Computed values

At the DFT (r2SCAN) level, Na3TeF in Pm-3m shows an effective mass of electrons of 0.27 m_e.
According to DFT (r2SCAN), monoclinic Li2YbGeO2S2 in C2, no. 5 has an effective mass of electrons of 0.44 m_e.
At the r2SCAN+U level, BaV13O18 in P1 shows an effective mass of electrons of 16.00 m_e.
At the r2SCAN+rVV10 level, orthorhombic DyCl3 in Cmcm, no. 63 shows an effective mass of electrons of 1.10 m_e.
According to r2SCAN+rVV10, triclinic AgB12H12 in P-1, no. 2 has an effective mass of electrons of 2.40 m_e.
At the DFT (r2SCAN) level, monoclinic Na2Al(CO3)(PO4) in P21/m, no. 11 shows an effective mass of electrons of 0.59 m_e.
According to DFT (r2SCAN), cubic SnV4S8 in F-43m, no. 216 has an effective mass of electrons of 1.30 m_e.
According to DFT (r2SCAN), Zn2GeO4 in P4122 has an effective mass of electrons of 0.27 m_e.
According to r2SCAN+rVV10, monoclinic CsAcMnTe3 in P21/m, no. 11 has an effective mass of electrons of 1.40 m_e.
At the DFT (r2SCAN) level, tetragonal Ra2CuHgO4 in P4/mmm, no. 123 shows an effective mass of electrons of 0.89 m_e.
At the r2SCAN+rVV10 level, C3H3O2N4I in P-1 shows an effective mass of electrons of 5.80 m_e.
At the r2SCAN+U level, rhombohedral Mg2MnWO6 in R3, no. 146 shows an effective mass of electrons of 3.10 m_e.
At the r2SCAN+rVV10 level, monoclinic RbSnCl2F in P21/m, no. 11 shows an effective mass of electrons of 0.69 m_e.
At the DFT (r2SCAN) level, monoclinic CsRb2LaF6 in C2/m, no. 12 shows an effective mass of electrons of 0.57 m_e.
According to DFT (r2SCAN), tetragonal CaMg3GeN4 in I41/a, no. 88 has an effective mass of electrons of 0.29 m_e.
At the r2SCAN+U level, triclinic CuFe2H2As2O10 in P-1, no. 2 shows an effective mass of electrons of 11.00 m_e.
According to DFT (r2SCAN), orthorhombic CeCuInS3 in Cmcm, no. 63 has an effective mass of electrons of 25.00 m_e.
At the DFT (r2SCAN) level, HfSi2O6 in C2/c shows an effective mass of electrons of 5.50 m_e.
At the DFT (r2SCAN) level, rhombohedral Na2Mg3Cl8 in R-3m, no. 166 shows an effective mass of electrons of 0.41 m_e.
At the r2SCAN+U level, Ba2FeUO6 in Fm-3m shows an effective mass of electrons of 4.50 m_e.
At the r2SCAN+rVV10 level, orthorhombic Cs2NaGaP2 in Ibam, no. 72 shows an effective mass of electrons of 0.64 m_e.
At the DFT (r2SCAN) level, tetragonal NaNpMo2O8 in I-4, no. 82 shows an effective mass of electrons of 2.10 m_e.
At the r2SCAN+U level, Ba4Ag2Mn2O2(AsO3)(AsO4)3 in P1 shows an effective mass of electrons of 11.00 m_e.
According to r2SCAN+rVV10, Sr2PbCl6 in P42/mnm has an effective mass of electrons of 5.30 m_e.